Computed values

Compound & Space group & System & Functional & Remark & Result \\
\hline
AlMe2Cl/Ge(100)-(2×1):Cl with one Cl on each dimer atom & - & molecularly adsorbed at 0.78 per nm² & RPBE-D3//r2SCAN+rVV10 & not checked against measurements; counts from the monomer, though the vapour can be largely dimers; at best metastable, as a reacted form is lower in r2SCAN+rVV10 & energy of adsorption, negative when adsorption is favorable -0.24 eV \\
the bcc Mo(110) / MnP-type PdSi(010) junction & - & listed from the bottom up, matched at 15:3 surface cells, strained by up to 2.6%, each crystal's close-packed rows turned from the last one's by 2° & RPBE & the same calculation in r2SCAN missed its lab check; an idealized interface & Wad of the Mo/PdSi interface with Mo below 2.92 J m-2 \\
interstitial F in amorphous In-Ga-Zn oxide (In:Ga:Zn = 3:1:2) & - & at a site where it rests at charge -1 as a fluoride ion, with F bonded to Zn at 2.02 Å, Zn at 2.07 Å, In at 2.31 Å, Fermi level at the conduction band minimum, against ½F2 & HISS & a learned potential made the glass; not checked against measurements; one site in one model & formation energy in charge state -1 -3.55 eV \\
CH2CO adsorbed on Ni-terminated δ-Ni2Si(100) (axes b < a < c) & - & - & optB88-vdW//rev-vdW-DF2 & the same calculation in rev-vdW-DF2 missed its lab check on binding energies & adsorption free energy in the harmonic approximation at 200 °C and 10 Pa -0.03 eV; adsorption free energy in the harmonic approximation at 300 °C and 10 Pa 0.23 eV; adsorption free energy in the harmonic approximation at 400 °C and 10 Pa 0.49 eV \\
amorphous In-Ga-Zn oxide (In:Ga:Zn = 3:1:1) & - & O atom (neighbours In at 2.03 Å (which has 5 O), In at 2.04 Å (4 O), In at 2.15 Å (6 O); 2.81 Å from the defect) at an O vacancy holding one H (charge -1; as H on metal; the missing O was bonded to 3 In and 1 Ga; nearest metals Ga at 1.7 Å, In at 2.4 Å, In at 2.6 Å, In at 2.9 Å and In at 3.4 Å) & r2SCAN meta-GGA & not checked against measurements; a learned potential made the glass; it may ionize in a larger cell; metals trap two of the electrons, and in HSE06 such forms are almost never as stable as charge +1; includes a lasting rearrangement of the glass; without the cell's charged background, about 0.2 eV higher per unit of positive charge; with the core hole its sign may differ & initial-state ΔBE(O 1s) vs. the O mean in the defect-free film -0.87 eV; initial-state O 1s core-level shift (CLS) from the same atom's binding energy in the pristine structure -0.79 eV \\
bond scission of adsorbed O3 that gives O2* and O* on iridium (111) & - & - & RPBE//rev-vdW-DF2 & it probably has a faster way to split; no saddle, as the path falls straight to the products & Ea along the proposed path (from the adsorbed reactant) 0.04 eV; highest energy on the proposed pathway, relative to the vapour-phase reactant -1.70 eV \\
dipolar dissociation (DD) channel e⁻ + HfClBr → Br⁻ + [HfCl]⁺ + e⁻ (gas phase) & - & - & ωB97M-V//ωB97X-D3(BJ) & not checked against measurements; spin-contaminated & thermochemical threshold at 0 K 8.24 eV \\
V_Si near SiO2/4H-SiC on the polar (0001) and (000-1) faces & - & SiO2 on Si-face 4H-SiC(0001), interface 1, 5.8 Å deep in the 4H-SiC, site with 4 C neighbours & HSE06 hybrid DFT & one site in one model; a metastable level; the defect moves or rebonds away from this site; this method missed its lab check; includes rebonding & Franck–Condon level for 0 → -1 above the valence band top of 4H-SiC 3.01 eV; structural relaxation energy after vertical charging, q = 0 to q = -1 0.54 eV; Franck–Condon level for -1 → 0 above the valence band top of 4H-SiC 1.22 eV; structural relaxation energy after vertical charging, q = -1 to q = 0 1.25 eV; mass-weighted distortion ΔQ (0/-1) 10.9 amu^½ Å \\
reaction BH(OH)2(g) + e⁻ → BH(OH)(g) + OH⁺(g) + 2e⁻ & - & - & B2GP-PLYP-D3(BJ)//ωB97X-D3(BJ) & not checked against measurements & thermochemical threshold at 0 K 19.24 eV \\
Mo(NH2)F2 adsorbed on Mo/N-terminated β-Mo2N(001) & - & - & r2SCAN+rVV10//rev-vdW-DF2 & the same calculation in rev-vdW-DF2 missed its lab check & E_form using solid Mo and HF, NH3 and H2 gases as references -3.56 eV \\
amorphous In-Ga-O with In:Ga = 1:1 & - & O atom (of a hydroxyl; neighbours In at 2.18 Å (which has 6 O), In at 2.24 Å (6 O), In at 2.61 Å (5 O); H at 0.975 Å; 0.97 Å from the defect) at interstitial H (charge -1; as a hydroxyl; nearest metals In at 2.4 Å, In at 2.5 Å, Ga at 2.8 Å, In at 2.9 Å and In at 3.0 Å) & HSE06 ΔSCF on r2SCAN geometries & a learned potential made the glass; it may ionize in a larger cell; metals trap two of the electrons, and in HSE06 such forms are almost never as stable as charge +1; includes a lasting rearrangement of the glass; without the cell's charged background, about 0.2 eV higher per unit of positive charge & O 1s core-level shift (CLS) from the mean O binding energy in the pristine film 0.72 eV \\
cubic aluminum & Fm-3m & open [11-2] step on the (111) surface, unreconstructed monatomic step, vicinal (465) surface, terrace width 14.2 Å, Al atom with coordination number 6 (cutoff 3.41 Å) & DFT (PBEsol) & - & atomic shift from the bulk-truncated position perpendicular to the vicinal plane (positive toward the vacuum) -0.10 Å; mean bond strain with respect to the bulk crystal -2.5 % \\
beta-gallium oxide & - & interstitial oxygen, charge +1, spin 1/2, about C1 symmetry, nucleus: O with 3 Ga at 1.84 to 1.94 Å, 2.54 Å from the atom with the most spin & HSE06 hybrid DFT & - & smallest-magnitude principal value of the ¹⁷O hyperfine tensor -3.33 MHz; ¹⁷O HFC principal value Aii (second largest in magnitude) -3.66 MHz; principal component of A(¹⁷O) with the largest absolute value -18.9 MHz; A_iso^core(¹⁷O) 3.95 MHz \\
thermal ALD of Ru on Ru(0001) from RuCp2, then CH3CH2I, then H2 & - & doses: 10 Pa for 2 s then 100 Pa for 10 s then 100 Pa for 10 s, with 5 s purges & a mean-field microkinetic model on RPBE//rev-vdW-DF2 (worse than guessing on published processes) & this model missed its lab check; the model has no sink for the precursor's carbon, so any that stays limits growth; no growth of Ru; that may be false, as this functional puts deposition too far uphill & net number of Ru atoms deposited per unit area per cycle at 100 °C 0.00 atoms/nm² \\
amorphous TiO2 substrate (OH density 4.1/nm²) after the Ru(tmm)(CO)3 precursor chemisorbs on O-H* without ligand loss to give O-Ru(CO)3(tmm·H)* & - & reaction Ru(CO)3(tmm·H)* + H2 → RuH(CO)3(tmm·H)* + H* (with that H on an atom that held the fragment, and then RuC7H8O3 leaves to the gas), supercell area 1.46 nm², p_gas = 10 Pa & transition-state theory on r2SCAN+rVV10 & not checked against measurements; a lower path may exist; one patch of a glass that a learned potential made & activation energy for reaction out of the adsorbed state from the Arrhenius equation at 250 °C 1.21 eV; log10 of the attempt frequency for reaction from the adsorbed state in s⁻¹ at 250 °C 12.1; log10 of the surface reaction rate constant relative to the adsorbed state, k in s⁻¹, T = 250 °C 0.4; log kb (base 10, backward reaction, s⁻¹) at 250 °C -0.4; log10 of the probability of reaction per gas-surface collision at 250 °C -13.3 \\
bare amorphous InGaZnO4 & - & C atom (bonded to 3 H and N; one of 6 alike) of intact adsorbed SiH(NMe2)3, coverage 0.86 per nm² & r2SCAN ΔSCF on r2SCAN+rVV10 geometries & not checked against measurements; one small patch, and a learned potential made the glass; at best metastable, as a reacted form is lower; a bond of the surface opens & C 1s BE shift relative to C coordinated to 3 H and one N in tris(dimethylamino)silane (TDMAS) vapor 0.29 eV; C 1s core-level shift in the initial-state approximation, referenced to C bonded to 3 H and N in gaseous HSi(NMe2)3 1.50 eV; final-state (screening) part of the C 1s shift (relative to C bonded to 3 H and N in gaseous SiH(NMe2)3) -1.21 eV \\
α-cristobalite SiO2(101) with single silanols (one OH per surface Si) at 4.9 per nm² & - & reaction O-SiH(NMe2)2* → O-SiH(NMeCH2)* + HNMe2 (hydrogen transfer between ligands; following O-H* + SiH(NMe2)3 → O-SiH(NMe2)2* + HNMe2; the grafted Si is bonded to one O of the surface), 1.63 nm² surface cell & rev-vdW-DF2//r2SCAN+rVV10 & not checked against measurements; a lower path may exist & Ea 2.48 eV \\
peroxide center from intrinsic hole trapping (q = +2) in amorphous indium-gallium-zinc oxide with a metal atom ratio of 2:3:1 & - & on atoms at most a few Å from an O site at the VB maximum, starting bond distances to Zn/Zn/In = 1.92/1.94/2.02 Å & r2SCAN meta-GGA & a learned potential made the glass; not checked against measurements, and a related check on crystals missed; a single hole may be bound too weakly; one site in one model; the holes would rather be in the valence band & effective correlation energy U -0.09 eV \\
Cu2O(100) with 5.6 bridging OH/nm² (model of native copper oxide) & - & tetrakis(dimethylamido)hafnium adsorbed on a full inhibitor layer of bis(dimethylamino)dimethylsilane (bound by SiMe2(NMe2)2 + H* → SiC4H12N* + C2H7N; 1.4 per nm²), 1.43 nm² supercell & HSE06-D3(BJ)//r2SCAN+rVV10 & not checked against measurements & energy change on adsorption of the intact molecule (negative if bound) -1.01 eV \\
a-WO3 with 4.1 OH/nm² (W native oxide model) & - & reaction MoCl5 → MoCl4* + Cl* at a full inhibitor layer of bis(dimethylamino)dimethylsilane (bound by SiMe2(NMe2)2 + 2 H* → SiC4H13N* + C2H7N; 2.0 per nm²), less one molecule per cell,, supercell area 1.46 nm², p_gas = 10 Pa & transition-state theory on HSE06-D3(BJ)//r2SCAN+rVV10 & not checked against measurements; an unconfirmed saddle; one patch of a glass that a learned potential made; with estimated vibrations & log10 of the surface reaction rate constant relative to the adsorbed state, k in s⁻¹, T = 400 °C 5.0 \\
a-In–Ga–Zn–O with cation ratio In:Ga:Zn = 1:2:1 & - & O atom (bonded to 4 Zn at 1.88 to 2.33 Å), sample 3, generated by quenching, no defect introduced & HSE06 on r2SCAN geometries & such values missed their lab check; a learned potential made the glass & C_Q (e²qQ/h) of ¹⁷O 2.53 MHz \\
interstitial K atom in amorphous hydrogenated silicon carbonitride, a-SiCN:H, containing 39 at.% H & - & q = +1 e, averaged over the simulation cells & r2SCAN+rVV10 on r2SCAN geometries & not checked against measurements; the glass is a bond-switching model & activation barrier for moving 10 Å from the ground-state site 0.81 eV \\
a-Si3N4 slab terminated by NH2 (4.3 nm⁻²) and NH (4.3 nm⁻²) & - & inhibitor layer of iodoethane (bound by EtI + H* → C2H5* + HI), 1.16 nm² supercell & r2SCAN+rVV10 & this method missed its lab check on layers' densities and losses; one patch of a glass that a learned potential made; the full layer is unfavourable at 200 °C and 100 Pa; the slab has a lower form; this layer may not form & differential reaction energy per molecule between coverages of 4.3 and 5.2 nm⁻² 0.45 eV; differential reaction energy per molecule between coverages of 5.2 and 6 nm⁻² 0.78 eV \\
isolated neutral Na–I atom pair & - & in the lowest electronic state located & scalar-relativistic r2SCAN & - & energy of the next electron configuration found above the lowest at 0.6 Å separation 0.11 eV \\
gas-phase dissociative electron attachment e⁻ + SiI(OMe) → Si(OMe)⁻ + I & - & - & r2SCAN-D4//ωB97X-D3(BJ) & not checked against measurements & thermochemical threshold at 0 K 2.53 eV \\
isolated neutral Nb–Cs atom pair & - & collision: head-on, energy: CM frame, electronic state: lowest found & scalar-relativistic MP2 & not checked against measurements & internuclear separation at closest approach for E = 30 eV 1.570 Å; internuclear separation at closest approach for E = 100 eV 1.265 Å; internuclear separation at closest approach for E = 300 eV 0.981 Å; internuclear separation at closest approach for E = 1000 eV 0.712 Å; internuclear separation at closest approach for E = 3000 eV 0.510 Å \\
tetragonal dihafnium silicide & I4/mcm & hafnium vacancy & r2SCAN meta-GGA & - & point-defect relaxation volume from a 96-site supercell calculation -2.9 Å^3 \\
the gas-phase dissociative electron attachment e⁻ + GeMe3(NCO) → GeMe2(NCO) + CH3⁻ & - & - & ωB97M-V//ωB97X-D3(BJ) & not checked against measurements & thermochemical threshold at 0 K 3.37 eV \\
SiH(NMe2)3 adsorbed on bare RuAl(110) & - & molecularly adsorbed at 1.00 per nm² & r2SCAN+rVV10 & this method missed its lab check; at best metastable, as a reacted form is lower in r2SCAN+rVV10 & energy of adsorption, negative when adsorption is favorable -1.62 eV \\
a-In–Ga–Zn–O with cation ratio In:Ga:Zn = 2:1:1 & - & O atom (bonded to 2 In and 1 Ga; 3.55 Å from the defect) at an O vacancy holding one H (charge +1; as H on metal; the missing O was bonded to 4 In; nearest metals In at 2.0 Å, In at 2.3 Å, In at 2.5 Å, In at 2.7 Å and In at 3.6 Å) & HSE06 on r2SCAN geometries & such values missed their lab check; a learned potential made the glass & C_Q (e²qQ/h) of ¹⁷O 4.95 MHz \\
amorphous In-Ga-Zn oxide (In:Ga:Zn = 1:1:2) & - & O atom (bonded to 1 In and 2 Ga at 1.82 to 2.15 Å), defect-free, quenched sample 6 & LAK on r2SCAN geometries & such values missed their lab check; a learned potential made the glass & C_Q (e²qQ/h) of ¹⁷O 3.80 MHz \\
4H-silicon carbide & - & iron at an interstitial site, net magnetization 2 μB (q = 0), 1 μB (q = -1) & HSE06 + one-dimensional multiphonon theory & from an extrapolated curve; such values missed their lab check badly, and real capture can be far faster & direct multiphonon electron capture cross-section at 300 K, charge state 0 7.7e-15 cm²; direct multiphonon electron capture cross-section at 150 K, charge state 0 1.1e-14 cm²; direct multiphonon electron capture cross-section at 450 K, charge state 0 5.8e-15 cm²; electron capture coefficient Cn at 300 K by direct multiphonon capture, initial charge state 0 1.5e-07 cm³/s; activation energy of the electron capture cross-section near 300 K, charge state 0 -0.02 eV \\